With r2SCAN, we obtain for C on O's site in rutile SnO2 (P42/mnm) (charge +4) (remark: such values missed their lab check, which had only other elements; metastable, as the same atoms form a lower defect; a lower, rearranged state exists) an initial-state Sn 3d core-level shift ΔE$_{B}$ with respect to the perfect crystal for the atom at 2.0 Å from the defect centre of 1.73 eV, an initial-state Sn 3d core-level shift ΔE$_{B}$ with respect to the perfect crystal for the atom at 2.5 Å from the defect centre of 1.95 eV, an initial-state Sn 3d core-level shift ΔE$_{B}$ with respect to the perfect crystal for the atom at 2.8 Å from the defect centre of 1.75 eV, an initial-state Sn 3d core-level shift ΔE$_{B}$ with respect to the perfect crystal for the atom at 3.1 Å from the defect centre of 1.85 eV and an initial-state Sn 3d core-level shift ΔE$_{B}$ with respect to the perfect crystal for the atom at 3.6 Å from the defect centre of 1.61 eV.